Calculated properties

Q: What does r2SCAN+rVV10 give for polar orthorhombic (Pca21) HfO$_{2}$ with Gd on 6.25% of the cation sites and F on 3.12% of the anion sites (unstressed, disorder represented by a single Hf$_{30}$Gd$_{2}$O$_{62}$F$_{2}$ quasirandom cell)?
A: The volume per cation site is 33.64 Å³ and the ⟨δ$_{polar}$⟩ of the anions from fluorite sites is 0.280 Å.

Q: What does r2SCAN+rVV10 give for layered hexagonal Al$_{0.75}$Sc$_{0.25}$N (layers constrained to be planar) doped with 6.25% Zn on the cation sublattice and charge-compensated by 2.08% vacancies on the N sublattice (unstressed, disorder represented by a single Al$_{33}$Sc$_{12}$Zn$_{3}$N$_{47}$ quasirandom cell)?
A: The volume per cation site is 21.47 Å³ and the axial ratio c/a is 1.241.

Task: estimate the r2SCAN+rVV10 result for Si-substituted Pbca ZrO$_{2}$ (antipolar orthorhombic), Si/(all cations) = 6.25% (in-plane lattice fixed to the polar phase's (001) plane at 0% biaxial strain, most stable orientation of this phase, one Zr$_{30}$Si$_{2}$O$_{64}$ special quasirandom structure).
Answer: volume per cation site 33.87 Å³ and mean of the two in-plane normal stresses (positive in tension) 2.4 GPa

Task: estimate the r2SCAN+rVV10 result for polar orthorhombic (Pca21) HfO2 with Sc on 6.25% of the cation sites and F on 3.12% of the anion sites (stress-free, one quasi-random Hf30Sc2O62F2 cell, lowest unconstrained path found for polarization reversal in 32 formula units).
Answer: transition-state volume per cation 32.83 Å³ and computed bandgap (at the transition state) 4.9 eV

Task: estimate the r2SCAN+rVV10 result for rock salt AlN with Zn on 25% of the cation sites and V on 12.5% of the cation sites (stress-free, one quasi-random Al30Zn12V6N48 cell).
Answer: volume per cation site 17.58 Å³

Task: estimate the r2SCAN+rVV10 result for Hf$_{0.5}$Zr$_{0.5}$O$_{2}$ (polar orthorhombic Pca2₁) doped with Gd on 6.25% of the cation sublattice and charge-balanced by vacancies on 1.56% of O sites (unstressed, disorder represented by a single Hf$_{15}$Zr$_{15}$Gd$_{2}$O$_{63}$ quasirandom cell).
Answer: volume per cation site 33.94 Å³ and ⟨δ$_{polar}$⟩ of the anions from fluorite sites 0.274 Å

Task: estimate the r2SCAN+rVV10 result for wurtzite AlN co-doped with Zn (8.33% of cation sites) and Hf (8.33% of cation sites) (unstressed, disorder represented by a single Al$_{40}$Zn$_{4}$Hf$_{4}$N$_{48}$ quasirandom cell).
Answer: volume per cation site 21.67 Å³, axial ratio c/a 1.584 and mean wurtzite internal parameter u 0.3852

Task: estimate the r2SCAN+rVV10 result for wurtzite Al$_{0.67}$Sc$_{0.33}$N doped with 8.33% Y on the cation sites ((0001) film, -1% biaxial strain, one Al$_{28}$Sc$_{16}$Y$_{4}$N$_{48}$ SQS, lowest-barrier unconstrained switching path found, 48 f.u.).
Answer: transition-state volume per cation 24.26 Å³, axial ratio c/a of the saddle-point configuration 1.568 and computed bandgap (at the transition state) 3.3 eV

Task: estimate the r2SCAN+rVV10 result for antipolar orthorhombic (Pbca) HfO2 with Ba on 3.12% of the cation sites and compensating vacancies on 1.56% of the O sites (clamped to the polar phase's (001) plane at -3% biaxial strain, in its own lowest orientation, one quasi-random Hf31BaO63 cell).
Answer: volume per cation site 32.80 Å³ and mean of the two in-plane normal stresses (positive in tension) -3.9 GPa

Q: What does r2SCAN+rVV10 give for zb-ZnO:Cd with Cd on 50% of cation sites (unstressed, disorder represented by a single Zn$_{24}$Cd$_{24}$O$_{48}$ quasirandom cell)?
A: The volume per cation site is 27.37 Å³.

Task: estimate the r2SCAN+rVV10 result for t-ZrO$_{2}$:Sc (P42/nmc) with 6.25% Sc on the cation sublattice and 1.56% charge-compensating V_O on the O sublattice (in-plane lattice fixed to the polar phase's (111) plane at +2% biaxial strain, most stable orientation of this phase, one Zr$_{30}$Sc$_{2}$O$_{63}$ special quasirandom structure) (remark: the tetragonal cell is distorted, and is tetragonal only on average).
Answer: volume per cation site 34.16 Å³ and mean of the two in-plane normal stresses (positive in tension) 2.7 GPa

Q: What does r2SCAN+rVV10 give for polar orthorhombic (Pca2_1) Hf$_{0.5}$Zr$_{0.5}$O$_{2}$, Al on 3.12% of cation sites, Y on 3.12% of cation sites, compensating O vacancies on 1.56% of O sites (fully relaxed, one Hf$_{15}$Zr$_{15}$AlYO$_{63}$ SQS, uniform switching through the tetragonal P4_2/nmc structure)?
A: The transition-state volume per cation is 33.68 Å³ and the computed bandgap (at the transition state) is 4.4 eV.